Crystal  Symmetry  System  Theory  Total magnetic moment per atom [μB per atom]
CoPt₇  I4/mmm, no. 139  +1.6% biaxial strain parallel to (001), zero out-of-plane strain  PBEsol  0.46